Crystal  Case  Functional  Remark  Log10 of the uptake rate on bare SiGe over that on SiO2 (400 °C)  Log10 of the uptake rate on bare SiGe over that on SiO2 (500 °C)  Log10 of the uptake rate on bare SiGe over that on SiO2 (600 °C)
bare Si0.5Ge0.5(100), with buckled dimers (p(2×2)) versus amorphous SiO2 with 4.1 OH per nm²  initial uptake of SiHCl3 with no inhibitor, gas-phase precursor at a pressure of 10 Pa  transition-state theory on r2SCAN+rVV10 (no better than guessing on published processes)  this method missed its lab check on sticking probabilities; first steps on ideal surfaces, not a film's selectivity; one patch of a glass that a learned potential made; the slab has a lower form; this approach missed its lab check on selectivity  3.5  3.1  2.1